DFT results

compound; space group; theory; r²SCAN band gap including spin–orbit coupling [eV]
MgYCaLiS₄; No. 10; r²SCAN with spin-orbit coupling; 2.57